With r²SCAN, we obtain for Rb2LiIrI5Br (Cm, no. 8) a highest zone-center phonon frequency of the computed cell of 284.6 cm-1 and a Rb2LiIrBr6–Rb2LiIrI6 mixing energy (P-3m1 endmembers as reference) of 0.897 meV/atom.
With rev-vdW-DF2, we obtain for cadmium sulfide (CdS) (P3221, no. 154) a highest zone-center phonon frequency of the computed cell of 284.9 cm-1.
Calculations on Ba2SeH2 (Fmmm, no. 69) with r²SCAN yield a highest zone-center phonon frequency of the computed cell of 908.0 cm-1.
With r²SCAN, we obtain for Si3Ge3N8 (Cc, no. 9) a highest zone-center phonon frequency of the computed cell of 1001 cm-1 and a Si3N4–Ge3N4 mixing energy (P31c endmembers as reference) of 0.953 meV/atom.
With PET-OMat-S (machine-learned potential), we obtain for chalcopyrite BeGeAs2 a highest zone-center phonon frequency of the computed cell of 542.5 cm-1.
Calculations on Fr2CuAgTiTe4 (C222, no. 21) with r²SCAN yield a highest zone-center phonon frequency of the computed cell of 282.8 cm-1 and a Fr2Cu2TiTe4–Fr2Ag2TiTe4 mixing energy (C222 endmembers as reference) of -0.692 meV/atom.
With SevenNet-l3i5+D3(BJ) (machine-learned potential), we obtain for ZnPbTe2 (P-4m2, no. 115) a highest zone-center phonon frequency of the computed cell of 172.6 cm-1.
Calculations on Ni3Pb (I4/mmm) with PET-OMat-S (machine-learned potential) yield a highest zone-center phonon frequency of the computed cell of 231.5 cm-1.
With r²SCAN, we obtain for Co4Ni4AsP3 (I4mm, no. 107) a highest zone-center phonon frequency of the computed cell of 472.7 cm-1 and a CoNiP–CoNiAs mixing energy (P4/nmm endmembers as reference) of 8.316 meV/atom.
With r²SCAN, we obtain for MgCdSe2 (I-42d, no. 122) a highest zone-center phonon frequency of the computed cell of 290.9 cm-1.
Calculations on Si5Ge3 (Cm, no. 8) with GFN1-xTB (tight binding) yield a highest zone-center phonon frequency of the computed cell of 436.0 cm-1 and an alloy formation energy referenced to the P63/mmc phases of silicon and germanium of -65.73 meV/atom.
Calculations on Al4TeS5 (P1) with r²SCAN yield a highest zone-center phonon frequency of the computed cell of 493.6 cm-1 and an Al2Te3–Al2S3 mixing energy (Cc endmembers as reference) of 30.60 meV/atom.
With PET-OMAD-S (machine-learned potential), we obtain for B5N3As2 (Amm2, no. 38) a highest zone-center phonon frequency of the computed cell of 1407 cm-1.
With r²SCAN, we obtain for tetragonal BaO2 (I4/mmm) a highest zone-center phonon frequency of the computed cell of 912.9 cm-1.
With LDA, we obtain for gold(III) fluoride (AuF3) (R-3m, no. 166) a highest zone-center phonon frequency of the computed cell of 577.9 cm-1.
Calculations on Pd3CuAg2 (P-3m1, no. 164) with EAM (force field) yield a highest zone-center phonon frequency of the computed cell of 188.2 cm-1 and a PdCu–PdAg mixing energy (Pm-3m endmembers as reference) of 17.23 meV/atom.
Calculations on Sr2WO5 (C2/c) (-1.2% biaxial strain in the (001) plane) with r²SCAN yield a highest zone-center phonon frequency of the computed cell of 874.8 cm-1, an E_strain of 2.306 meV/atom and a mean biaxial stress (tension positive) of -2.153 GPa.
With PET-OMat-S (machine-learned potential), we obtain for Au2HgSiSe4 (I-42m, no. 121) a highest zone-center phonon frequency of the computed cell of 361.0 cm-1.
With vdW-DF3-opt1, we obtain for BaSrI2Cl2 (R3m, no. 160) a highest zone-center phonon frequency of the computed cell of 150.6 cm-1.
Calculations on Sr2CaSnO (P4/mmm, no. 123) with PBEsol yield a highest zone-center phonon frequency of the computed cell of 347.7 cm-1.
Calculations on Zn2TeS (P1, no. 1) with HSE06+D3(BJ) yield a highest zone-center phonon frequency of the computed cell of 343.5 cm-1 and a ZnTe–ZnS mixing energy (R-3m endmembers as reference) of 22.7 meV/atom.
Calculations on MgCdHgTe3 (Imm2, no. 44) with PBEsol yield a highest zone-center phonon frequency of the computed cell of 257.4 cm-1.
With MACE-MPA-0+D3(BJ) (machine-learned potential), we obtain for As2Se2IBr (Pm, no. 6) a highest zone-center phonon frequency of the computed cell of 249.3 cm-1 and an AsSeBr–AsSeI mixing energy (P21/m endmembers as reference) of 1.576 meV/atom.
Calculations on Tl4H4Te3Se (P1) with HSE06+D3 yield a highest zone-center phonon frequency of the computed cell of 4305 cm-1.
With MACE-MPA-0 (machine-learned potential), we obtain for Ti2NbWAl2 (I4mm, no. 107) a highest zone-center phonon frequency of the computed cell of 297.8 cm-1 and a Ti3WAl2–Nb3WAl2 mixing energy (P4/mmm endmembers as reference) of -5.278 meV/atom.
With r²SCAN, we obtain for HgMg3Se4 (Amm2, no. 38) a highest zone-center phonon frequency of the computed cell of 313.0 cm-1.
Calculations on Co2NbSi2 (Fmmm, no. 69) with PET-OMat-S (machine-learned potential) yield a highest zone-center phonon frequency of the computed cell of 528.9 cm-1.
With HSE06, we obtain for BaSr3O3 (R3m, no. 160) a highest zone-center phonon frequency of the computed cell of 348.9 cm-1 and a Ba4O3–Sr4O3 mixing energy (P-43m endmembers as reference) of 8.097 meV/atom.
Calculations on Mg2VAs3 (Cmc21) with r²SCAN yield a highest zone-center phonon frequency of the computed cell of 351.0 cm-1.
Calculations on Rb2KNaAu4Se2S2 (Imm2) with HSE06 yield a highest zone-center phonon frequency of the computed cell of 328.0 cm-1.
With PET-OMat-S (machine-learned potential), we obtain for KRhTe2 (C2/m, no. 12) a highest zone-center phonon frequency of the computed cell of 191.4 cm-1.
Calculations on BaYAgS2Te (Cmcm, no. 63) with r²SCAN yield a highest zone-center phonon frequency of the computed cell of 263.3 cm-1.